Simulation summary

According to HSE, the C–vacancy complex (C(N)–V(O)) in sinoite (disilicon dinitride oxide) (charge 0, spin 1/2, about C1 symmetry, nucleus: Si with 1 O at 1.63 Å, 2 N at 1.72 Å and 1 C at 1.82 Å, 1.82 Å from the atom with the most spin) has a net unpaired spin inside the atomic Voronoi polyhedron of 0.013 electrons, a s-orbital spin population in the atom's PAW sphere of -0.004 electrons, a p-projected spin magnetization within the atom's PAW sphere of -0.006 electrons and a Nd↑ − Nd↓ in the atom's PAW sphere of 0.008 electrons.

According to ωB97M-V//PBE0-D3(BJ), the gas-phase reaction AlCl(OH)2 → Al(OH)2 + Cl (remark: not checked against measurements) has a bond dissociation enthalpy, ΔH_298 of 504.2 kJ/mol, a Gibbs free energy of reaction at 298 K and 1 bar of 466 kJ/mol, a Gibbs free energy of reaction at 500 K and 1 bar of 440 kJ/mol and a Gibbs free energy of reaction at 700 K and 1 bar of 414 kJ/mol.

At the HSE level, Sn on the Ta site in B-ditantalum pentoxide (remark: not checked against measurements) shows an emission linewidth at 300 K for electron capture by the 0 charge state of 0.77 eV.

At the GGA-PBEsol level, RP-phase Sr3Ti2O7 with 2 Hf_Ti per 2 f.u. (lowest arrangement found, stress-free, space group Cc) (remark: not checked against measurements) shows a lowest zone-center optical phonon frequency of the 24-atom cell without LO-TO splitting of 69 cm-1 and a highest long-wavelength optical phonon frequency (24-atom cell, no longitudinal-transverse splitting) of 835 cm-1.